* α-O (C2/m), +2% uniaxial strain along [010]: PBEsol+SOC (remark: doubtful: a reported test of magnetic order or of stability may not show what is said of it) total magnetic moment per atom 1.00 μB/atom
* hexagonal Mn3Ge, [0001] axis strained uniaxially by +0.75%: PBEsol total magnetic moment per atom 1.12 μB/atom; vs experimental value: unstrained Mn3Ge (D0_22, I4/mmm): saturation moment per atom = 0.23 μB (298 K, composition Mn3.4Ge)
* HfZr2CrN4 (C2), on the lattice of HfZr2TiN4: r2SCAN total magnetic moment per atom 0.35 μB/atom
* Ni3Al3Co4 (P3m1): HSE06 total magnetic moment per atom 0.90 μB/atom